DFT results

ZrSn3TeS7 (Pm) was studied in MACE-MPA-0 (machine-learned potential) (remark: doubtful: it includes the strain energy of another functional's geometry), where its mixing energy relative to ZrSn₃S₈ and ZrSn₃Te₈ in the P2/m structure equals 8.109 meV/atom.